crystal & system & theory & remark & zero-field OOP polarization of the mid-film geometry (layered-hexagonal ref.) [μC/cm2] & electric displacement D at the film center [μC/cm2] & mid-film strain along the film normal, referenced to bulk with identical in-plane lattice constants [%] & average out-of-plane polar off-centering of cations relative to anions in the bulk [Å] \\
\hline
(0001)-oriented wurtzite Al0.67Sc0.33N between shorted (110)-oriented molybdenum electrodes & 8 cation planes thick, ordered alloy with zigzag chains of the rarer cation, bcc Mo strained to fit the film, abrupt single-domain model, with Hf in place of all the outermost cations at its top interface, polarized toward the top interface & r2SCAN+rVV10 & not checked against measurements & 105.7 & 106.1 & 0.1 & 0.50 \\